Simulation summary

formula & system & method & remark & change in the anion's energy on relaxing from the neutral's geometry [eV] \\
\hline
gaseous ZrCl3 & name: zirconium trichloride & ωB97M-V//ωB97X-D3(BJ) & a ground state's spin is unsure & -0.09 \\
gaseous CoCl(CO)3 & name: tricarbonylchlorocobalt & ωB97M-V//ωB97X-D3(BJ) & a ground state's spin is unsure; spin-contaminated & -0.56 \\